Calculated properties

clinopyroxene GeMgO$_3$ (C2/c), Pt-on-Mg substitution (site 1 of 2), 1 in 8 by HSE06 -> substitution energy E$_{sub}$ 7.48 eV
monoclinic Ag$_6$AlMg$_5$ (C2/m), Mn-on-Mg substitution (site 3 of 3), 1 in 10 by r2SCAN -> substitution energy E$_{sub}$ 0.63 eV
Cu2CdSiSe4 (Pmn21), Ta substituting for Cd, 1 in 4 by PET-OMat-S (machine-learned potential) -> substitution energy E$_{sub}$ 2.71 eV
hexagonal Sb$_2$Te (P$\bar{3}$m1), Sn-on-Sb substitution (site 1 of 3), 1 in 24 by PET-MAD-S 1.6 (machine-learned potential) (remark: doubtful: it includes the strain energy of another functional's geometry) -> substitution energy E$_{sub}$ 0.08 eV
rhombohedral S$_2$Ta (R$\bar{3}$m), Li-on-Ta substitution, 1 in 8 by LDA (remark: doubtful: it includes the strain energy of another functional's geometry) -> substitution energy E$_{sub}$ 1.79 eV
Sc2S2Se (Immm), Y substituting for Sc, 1 in 18 by MACE-MPA-0 (machine-learned potential) -> substitution energy E$_{sub}$ -0.31 eV
Mg3Nb6O11 (P-3m1), Al substituting for Mg (6-fold site), 1 in 6 by PBEsol -> substitution energy E$_{sub}$ 0.29 eV
trigonal As$_3$In$_8$P$_5$ (P3m1), Si-on-P substitution (site 5 of 5), 1 in 15 by BLYP+D3(BJ) (remark: doubtful: it includes the strain energy of another functional's geometry) -> substitution energy E$_{sub}$ 1.59 eV
Zr2Ru3In (P4/mmm), Ni substituting for Ru (next to 6 Ru and 8 Zr), 1 in 12 by r2SCAN -> substitution energy E$_{sub}$ 0.64 eV
monoclinic GeLa$_2$NiO$_6$ (C2/m), In-on-Ge substitution, 1 in 4 by r2SCAN+rVV10 (remark: not the ground state; doubtful: it includes the strain energy of another functional's geometry) -> substitution energy E$_{sub}$ 2.17 eV
L12 Co$_3$Ta, Mg-on-Ta substitution, 1 in 8 by PET-OMAD-S (machine-learned potential) -> substitution energy E$_{sub}$ 2.19 eV
hexagonal FeNi$_3$ (P6$_3$/mmc), Mn-on-Fe substitution, 1 in 6 by HSE06 (remark: doubtful: it includes the strain energy of another functional's geometry) -> substitution energy E$_{sub}$ -0.35 eV
tetragonal Pd$_3$Te$_4$ (I4$_1$/amd), Pt-on-Pd substitution (4-fold site), 1 in 12 by PBEsol -> substitution energy E$_{sub}$ 0.18 eV
triclinic As$_2$Pd$_8$Sn (P$\bar{1}$), Au-on-Pd substitution (13-fold site), 1 in 24 by HSE06 (remark: doubtful: it includes the strain energy of another functional's geometry) -> substitution energy E$_{sub}$ 0.62 eV
hexagonal Al$_5$Co$_2$ (P6$_3$/mmc), Sn-on-Al substitution (next to 10 Al and 3 Co), 1 in 20 by LDA (remark: doubtful: it includes the strain energy of another functional's geometry) -> substitution energy E$_{sub}$ 1.06 eV
monoclinic Ir$_4$Rh (C2/m), Ag-on-Rh substitution, 1 in 6 by optPBE-vdW (remark: doubtful: it includes the strain energy of another functional's geometry) -> substitution energy E$_{sub}$ 1.45 eV
tetragonal AlNb$_2$ (I4/mcm), Zn-on-Al substitution, 1 in 16 by PBEsol -> substitution energy E$_{sub}$ 0.40 eV
tetragonal GeRhZr$_4$ (I422), Sn-on-Ge substitution, 1 in 4 by PET-OMat-S (machine-learned potential) -> substitution energy E$_{sub}$ 1.15 eV
cubic CoCuScSn (F$\bar{4}$3m), Fe-on-Cu substitution, 1 in 8 by r2SCAN+rVV10 -> substitution energy E$_{sub}$ 0.33 eV
hexagonal MoN$_2$Zr (P$\bar{6}$m2), P-on-N substitution (next to 3 Mo and 2 Zr), 1 in 16 by r2SCAN+SOC -> substitution energy E$_{sub}$ 1.32 eV
cubic K$_2$NbO$_6$Sn (Fm$\bar{3}$m), As-on-Sn substitution, 1 in 4 by PET-OMat-S (machine-learned potential) -> substitution energy E$_{sub}$ 0.58 eV
AgTaCl6 (R-3), Ni substituting for Ag, 1 in 4 by WC (remark: doubtful: it includes the strain energy of another functional's geometry) -> substitution energy E$_{sub}$ 0.62 eV
orthorhombic Ca$_2$O$_4$Sn (Imma), In-on-Sn substitution, 1 in 4 by HSE06 (remark: doubtful: it includes the strain energy of another functional's geometry) -> substitution energy E$_{sub}$ 3.03 eV
orthorhombic AgCo$_2$Sc$_5$ (Fmmm), Cd-on-Ag substitution, 1 in 4 by r2SCAN -> substitution energy E$_{sub}$ 0.05 eV